Task: estimate the GFN1-xTB (tight binding) result for SnPbSi2Ge4 in Fmm2 (-1.5% biaxial strain in the (001) plane).
Answer: V/N 26.2 Å^3/atom